DFT results

santarosaite (CuB2O4) by r2SCAN+U => bulk modulus K 190 GPa
γ′-Cu3Al by r²SCAN => magnetic moment per atom 0.00 Bohr magnetons per atom
LiBO2 [Pnma], (011) face by r2SCAN+rVV10 => surface energy per unit area 0.40 J m-2
PtHg4 [Im-3m], (110) surface, another cut by r²SCAN => surface energy per unit area 0.71 J m-2
GeB2O5 [P1] by HSE06 => calculated electronic band gap 6.81 eV
Sr2GaNbO6 [I4/m] by r²SCAN => D_calc 5.88 g cm⁻³, signed distance to the hull of all other phases (positive above) -28 meV per atom, E_coh 5.97 eV per atom
NaH [P63/mmc] by r²SCAN => D_calc 1.43 g cm⁻³, signed distance to the hull of all other phases (positive above) 45 meV per atom, E_coh 1.95 eV per atom [measured: NaH (Fm-3m): density 1.39 g/cm³ (298 K), cohesive energy 1.98 eV per atom]
GaAl2Si2As3 [R3m] by r2SCAN+rVV10 => D_calc 3.82 g cm⁻³, signed distance to the hull of all other phases (positive above) 39 meV per atom, E_coh 4.04 eV per atom
MgBeBN [P6_3/mmc], (10-11) face by r²SCAN => surface energy per unit area 1.74 J m-2
GaAl3As4 [R3m] by r²SCAN => bulk modulus K 75 GPa
LaSbS4 [Pc] by HSE06 => magnetic moment per atom 0.00 Bohr magnetons per atom
CoPt3 [Pm-3m], double counting: fixed, bands: r2scan, kelvin: 600 by r2SCAN+DMFT at 600 K with a fixed double counting, paramagnetic, with an assumed rate for phonons (remark: with mostly assumed scattering) => DMFT resistivity at 600 K 28 uOhm cm
Sc2S3 [R-3c] by r2SCAN+rVV10 => magnetic moment per atom 0.00 Bohr magnetons per atom
SnMo4Tc2Se8 [P-1] by r2SCAN+rVV10 (remark: without LO-TO splitting) => ω_max(Γ) 336 cm^-1
CuCrO4 [Cmcm] by r2SCAN+U => frequency of the lowest Γ-point optical mode 103 cm^-1
SrLaGd2Cu2TaO10 [P-1] by derived from displacements and Berry phases for the dielectric response (r2SCAN+U) => average frequency of the IR-active modes 43 cm^-1
BaLa2NbN4F [I4/mcm] by r²SCAN => calculated EP at the smallest direct gap 0.00 eV
alpha-GeTe by r2SCAN+rVV10 => lattice thermal conductivity along the most conductive direction at room temperature (BTE, r2SCAN) 4.61 W/(m K)
BS [C2/m] by Boltzmann equation in r2SCAN+rVV10 => off-diagonal fraction κOD/κL at room temperature (BTE, r2SCAN) 0.13 %, κL anisotropy (max/min) at room temperature from the r²SCAN phonon BTE 37.41, minimum over directions of the lattice thermal conductivity (LTC) at room temperature using r²SCAN with a dispersion correction 5.45 W/(m K), mode-averaged phonon linewidth normalized by frequency at room temperature in r2SCAN with van der Waals corrections 0.3 %, lattice thermal conductivity (κxx + κyy + κzz)/3 at room temperature (r2SCAN, BTE) 106.70 W/(m K)
CoRuB2 [Pmn2_1] by r²SCAN => ΔEf -0.20 eV per atom
MgSi2C2 [P63/mmc], (0001) surface by r²SCAN => surface energy per unit area 1.69 J m-2
Y3NiRh2 [P-3m1], (11-21) surface, no spin by r²SCAN => surface energy per unit area 1.41 J m-2
HfWB4 [Pbam], treated as non-magnetic by r²SCAN => ΔEf -0.53 eV per atom
Tl2PdAs4Se6S2 [Cm] by r2SCAN+rVV10 => V/N 26.4 A^3/atom
CdZnSb4 [F222] by r2SCAN+rVV10 => D_calc 6.28 g cm⁻³, signed distance to the hull of all other phases (positive above) 45 meV per atom, E_coh 2.36 eV per atom
K2Mn4FeAlO12 [C2/m], (10-2) face by r2SCAN+U => surface energy per unit area 0.92 J m-2
Mo4Ga3Al17 [P321] by r²SCAN => magnetic moment per atom 0.00 Bohr magnetons per atom
TcMn3B4 [Cmc21] by PBEsol => smallest principal value of the phonon-limited resistivity tensor at room temperature 55.38 uOhm cm, average current spin polarisation with electron–phonon scattering alone -72 %, magnitude of the average transport spin polarization (electron–phonon scattering only) 72 %, largest phonon-limited transport spin polarisation along any direction 78 %
LaZn2NbN4 [I-42m] by an independent-particle absorption spectrum (r2SCAN, shifted to HSE06's gap) => calculated energy of the absorption threshold above the fundamental gap 1.06 eV, double refraction for 589 nm light 0.105, refractive index at 589 nm 2.82
BeZr6Cl12 [P-1] by r²SCAN => magnetic moment per atom 0.00 Bohr magnetons per atom
Li2VO2 [P-3m1] by r²SCAN => calculated minimum direct band gap 2.46 eV
TiNb2Cu [P4/nmm], (112) face by r²SCAN => surface energy per unit area 2.17 J m-2